compound	space group	functional	remark	E_form [eV/atom]
Nb₂TaSi₆	C222	optB88-vdW	doubtful: it includes the strain energy of another functional's geometry	-0.40